DFT results

Task: estimate the DD-PBE0 on HSE06 geometries result for B-site Ni in c-BN (charge +1, spin 1, about Cs symmetry, nucleus: Ni with 4 N at 1.77 Å, part of the defect and with the most spin) (remark: transition-metal guests' couplings missed their lab check; the orbital term is left out, and may be large).
Answer: b(⁶¹Ni) (A∥ = a_iso + 2b) 29.0 MHz